Calculated properties

With r²SCAN+U, we obtain for triclinic Na2CeCrF8 (P-1) a volume magnetization μ_0M of 0.28 T.